Simulation summary

Ca₂Pd₆Ga (No. 12), -1% [100] uniaxial strain
functional: r2SCAN
longest center-to-vertex distance in the Pd coordination polyhedron: 3.194 angstrom
average strain perpendicular to the loading direction: 0.344 %

Ba₂RhPdSn₄ (No. 38), (100) plane strained biaxially by -3%
functional: r2SCAN
longest center-to-vertex distance in the Pd coordination polyhedron: 2.804 angstrom
lattice strain Δd/d0 of the (100) planes: 3.326 %

Pd₈Sn₃Pb (No. 6), -3% [100] uniaxial strain
functional: r2SCAN
remark: doubtful: two programs disagree under PBEsol
longest center-to-vertex distance in the Pd coordination polyhedron: 3.290 angstrom

C6H16I2N2Pd (C2/c), at 2 GPa
functional: r2SCAN+rVV10
longest center-to-vertex distance in the Pd coordination polyhedron: 2.117 angstrom
volumetric change: -9.955 %

SrCaPd₂O₆ (No. 38)
functional: r2SCAN
longest center-to-vertex distance in the Pd coordination polyhedron: 2.052 angstrom

Pd₅NiGe₄ (No. 6), -0.75% [100] uniaxial strain
functional: r2SCAN
longest center-to-vertex distance in the Pd coordination polyhedron: 3.263 angstrom
average strain perpendicular to the loading direction: 0.381 %

RuPd5 (C2/m), -0.8% uniaxial strain along [100]
functional: r2SCAN
longest center-to-vertex distance in the Pd coordination polyhedron: 2.792 angstrom
average strain perpendicular to the loading direction: 0.276 %

Nb₂V₂PdIn (No. 35), -1.6% [010] uniaxial strain
functional: r2SCAN
longest center-to-vertex distance in the Pd coordination polyhedron: 3.385 angstrom
average strain perpendicular to the loading direction: 0.482 %

NbPd6Cu (Amm2), +1% biaxial strain in the (010) plane
functional: r2SCAN
longest center-to-vertex distance in the Pd coordination polyhedron: 2.912 angstrom
lattice strain Δd/d0 of the (010) planes: -0.841 %

Pd₃TaTeSe₇ (No. 6), +1.2% [001] uniaxial strain
functional: r2SCAN+D3(BJ)
remark: doubtful
longest center-to-vertex distance in the Pd coordination polyhedron: 3.205 angstrom

TaTiNb₅Pd (No. 71), -1.2% [100] uniaxial strain
functional: r2SCAN
longest center-to-vertex distance in the Pd coordination polyhedron: 2.822 angstrom
average strain perpendicular to the loading direction: 0.482 %

PdSn₃ (No. 59), (001) plane strained biaxially by +1%
functional: r2SCAN
longest center-to-vertex distance in the Pd coordination polyhedron: 2.807 angstrom
lattice strain Δd/d0 of the (001) planes: -1.158 %